{"compound": "Cd2Cs2SnTe4", "space_group": "C2/m", "method": "GGA-PBEsol", "polycrystalline transverse sound velocity [km/s]": 1.478, "θD from the mean sound velocity [K]": 147.0}
{"compound": "Ga2Li2S2SeTe", "space_group": "C2", "method": "PET-OMAD-S+D3(BJ) (machine-learned potential)", "polycrystalline transverse sound velocity [km/s]": 2.091, "θD from the mean sound velocity [K]": 250.4}